Co2GePt2Si [P4mm, no. 99], aluminum on the silicon site, sublattice concentration 1/4
functional: HSE03
electronic DOS in a window of about ±0.4 eV centered on the Fermi energy: 0.207 states/eV per atom
spin polarization P close to the Fermi level: -35.10 %
total magnetization of the cell: 8.761 μB
largest single-site spin moment (m_max): 1.641 μB

Br6K2Ru [C2/m, no. 12], neutral hydrogen interstitial, 36-atom host supercell
functional: hybrid DFT (HSE06)
theoretical energy gap between occupied and unoccupied states: 0.933 eV
total magnetization of the cell: 7 μB
largest single-site spin moment (m_max): 1.621 μB

Pb5SSe3Te [Cm]
functional: hybrid DFT (HSE06)
formation energy: -0.56 eV/atom

La2Ir [P-3m1], neutral La interstitial, 27-atom cell, La-rich
functional: r2SCAN+D3(BJ)
formation energy: 1.44 eV

Al3IrMg2 [R-3m, no. 166]
functional: HISS
electronic DOS in a window of about ±0.4 eV centered on the Fermi energy: 0.286 states/eV per atom

I3InSn [C2/m, no. 12], (110) surface, film 4.3 angstroms in thickness
functional: SOGGA
EA: 3.28 eV

CGaSc2Y [P4/mmm, no. 123]
functional: r2SCAN+D3(BJ)
cell volume per atom: 19.3 Å³ per atom

Al2AuSc3 [P4/mmm, no. 123], (110) surface, film 12.0 angstroms in thickness
functional: DFT (r2SCAN)
work function: 3.93 eV

Al2CoMn [Fm-3m, no. 225], neutral cobalt vacancy, 32-atom host supercell
functional: DFT (r2SCAN)
mean outward displacement of first-shell atoms from the defect site: -0.004 Å
largest displacement of a host atom: 0.033 Å

TaMnPt2 [I4/mmm]
functional: PET-OMat-S (machine-learned potential)
Voigt–Reuss–Hill shear modulus: 107.8 GPa
Hill Young's modulus EH: 273.9 GPa
elastic stiffness constant C11: 269.4 GPa
elastic stiffness constant C12: 147.9 GPa
elastic stiffness constant C13: 152.4 GPa
elastic stiffness constant C33: 372.1 GPa

Heusler MnPd2Sn, lead on the tin site, sublattice concentration 1/8
functional: DFT (r2SCAN)
lattice parameter a: 6.406 Å
avg. dopant–NN distance (8 neighbors): 2.842 Å
relative change in mean atomic volume: 0.729 %

Y2Sc3AlN6 [C2], Ga substituting for Sc (site 2 of 3), 1 in 9
functional: DFT (PBEsol)
energy of substitution: 3.83 eV

AsB6P5 [Cm, no. 8]
functional: DFT (r2SCAN)
lattice parameter a: 16.80 Å
b-axis length: 3.235 Å
length of lattice vector c: 5.604 Å

Na2O4PTl [I-42m, no. 121]
functional: MACE-MPA-0 (machine-learned potential)
Voigt–Reuss–Hill shear modulus: 12.44 GPa
Hill Young's modulus EH: 34.35 GPa
elastic stiffness constant C11: 90.63 GPa
elastic stiffness constant C12: 27.00 GPa
elastic stiffness constant C13: 41.44 GPa
elastic stiffness constant C33: 48.09 GPa

CuInPd4 [C2/m, no. 12]
functional: DFT (r2SCAN)
formation energy: -0.33 eV/atom

Ti3Ru2Cu [P4/mmm]
functional: r2SCAN+SOC
theoretical energy gap: 0.00 eV

β-tridymite silica
functional: MACE-MPA-0 (machine-learned potential)
formation energy: -2.97 eV/atom
expt.: SiO2 (alpha quartz, P3121): formation enthalpy = -910.94 kJ/mol, or -3.1471 eV/atom

Ge3Nb2Si5W2 [Pmm2, no. 25], arsenic on the germanium site (site 2 of 3), sublattice concentration 1/6
functional: DFT (PBEsol)
electronic DOS in a window of about ±0.4 eV centered on the Fermi energy: 0.278 states/eV per atom

Ag2GeHgS2Se2 [Fmm2, no. 42], (110) surface, film 5.8 angstroms in thickness
functional: optPBE-vdW
theoretical direct gap Eg,dir: 1.277 eV

AsNb5P5Ta [P1, no. 1], neutral interstitial phosphorus, 48-atom host supercell
functional: DFT (PBEsol)
theoretical energy gap between occupied and unoccupied states: 0.000 eV

Ga2SSeTe [Cc, no. 9]
functional: DFT (PBEsol)
formation energy: -0.52 eV/atom

La2Zn4SnGe3 [P-4m2], neutral B interstitial, 30-atom cell
functional: optPBE-vdW
electronic DOS in a window of about ±0.4 eV centered on the Fermi energy: 0.339 states/eV per atom

Co3Ga4Mn [P4/mmm, no. 123], nickel on the cobalt site (8-fold site), sublattice concentration 1/12
functional: PBEsol+DMFT
largest long-lived d-shell local moment in the paramagnetic state: 2.369 μB
max. instantaneous d moment: 2.851 μB

AlGe2LaTi [I-4m2, no. 119], vanadium on the titanium site, sublattice concentration 1/5
functional: hybrid DFT (HSE06)
electronic DOS in a window of about ±0.4 eV centered on the Fermi energy: 0.430 states/eV per atom
spin polarization P close to the Fermi level: -2.54 %
total magnetization of the cell: 1.949 μB
largest single-site spin moment (m_max): 2.543 μB